DFT results

hydroxylated monoclinic ZrO2(-111), with 4.5 bridging OH per nm², band of the O-H stretch of OH bonded to Hf and two Zr (one mode per cell) at the reacting site before the step O-H* + O-HfCl3* → (O)2HfCl2* + HCl (earlier: HfCl4 binds at O-H and loses Cl as HCl), 1.3 nm² cell by GGA-PBEsol => ⟨d⟩ of the stretching bonds 0.978 angstrom